Simulation summary

Compound, Space group, System, Theory, E_f [eV]
orthorhombic La₃PtSn, Pnma, "neutral vacancy on the tin sublattice, tin chemical potential at its upper limit", DFT-r2SCAN, 2.96
orthorhombic copper antimony disulfide, Pnma, "neutral vacancy on the sulfur sublattice, sulfur chemical potential at its upper limit", DFT-r2SCAN, 1.70
cubic Li₄Rh₈SbTe₃, Pm-3m, "neutral vacancy on the antimony sublattice, antimony chemical potential at its upper limit", r²SCAN+rVV10, 3.24
cubic PdSnSe, P2₁3, "neutral vacancy on the selenium sublattice, selenium chemical potential at its upper limit", r²SCAN+rVV10, 2.48
hexagonal NaPd₆Sn₄, P-6m2, "neutral vacancy on the tin sublattice, tin chemical potential at its upper limit", DFT-r2SCAN, 1.72
monoclinic Ca₂Ir₂Cu, C2/c, "neutral vacancy on the calcium sublattice, calcium chemical potential at its upper limit", DFT-r2SCAN, 2.77
chalcopyrite silver indium diselenide, -, "neutral vacancy on the silver sublattice, silver chemical potential at its upper limit", r²SCAN+rVV10, 0.62
BaTi4O6, P4/mmm, "neutral O vacancy, O-rich", DFT-r2SCAN, 5.69
TlIn2GaTe4, I222, "neutral Ga vacancy, Ga-rich", r²SCAN+rVV10, 1.93
rhombohedral magnesium zirconate, R3c, "neutral vacancy on the zirconium sublattice, zirconium chemical potential at its upper limit", DFT-r2SCAN, 15.93
La2IrCu3, R-3m, "neutral La vacancy, La-rich", DFT-r2SCAN, -0.14
monoclinic CaFe₂Si₄O₁₂, C2, "neutral vacancy on the oxygen sublattice, oxygen chemical potential at its upper limit", r²SCAN+U, 4.15
orthorhombic Pd₂S₃, Pmmn, "neutral vacancy on the palladium sublattice, palladium chemical potential at its upper limit", r²SCAN+rVV10, 1.52
α-sodium trioxovanadate(V), C2/c, "neutral vacancy on the vanadium sublattice, vanadium chemical potential at its upper limit", r²SCAN+U, 10.57
orthorhombic TiRuO₄, Cmmm, "neutral vacancy on the oxygen sublattice, oxygen chemical potential at its upper limit", DFT-r2SCAN, 3.84
trigonal BiGeTe₃, P-31m, "neutral vacancy on the bismuth sublattice, bismuth chemical potential at its upper limit", r²SCAN+rVV10, 2.25
L21 Ru₂FeSi, -, "neutral vacancy on the ruthenium sublattice, ruthenium chemical potential at its upper limit", r²SCAN+rVV10, 1.67
tetragonal Ag₃SnTe₄, I-42m, "neutral vacancy on the silver sublattice, silver chemical potential at its upper limit", DFT-r2SCAN, 0.89
Pd2CuAl, Fm-3m, "neutral Al vacancy, Al-rich", DFT-r2SCAN, 2.64
orthorhombic Cu₃Se₂S, Cmcm, "neutral vacancy on the copper sublattice, copper chemical potential at its upper limit", DFT-r2SCAN, 0.71
trigonal AgBi₃Te₅, P3m1, "neutral vacancy on the tellurium sublattice, tellurium chemical potential at its upper limit", r²SCAN+rVV10, 1.34
Co2AlSi2, P-3m1, "neutral Co vacancy, Co-rich", DFT-r2SCAN, 1.11
MnPt2, I41/amd, "neutral Mn vacancy, Mn-rich", DFT-r2SCAN, 2.57
rhombohedral strontium orthoarsenate, R-3m, "neutral vacancy on the oxygen sublattice, oxygen chemical potential at its upper limit", DFT-r2SCAN, 2.93